DFT results

[r2SCAN-L] TiSiC2 [R3m]: volume = 12 A^3/atom
[GGA-PBEsol] Cs2HfClBr5 [I4mm]: volume = 34 A^3/atom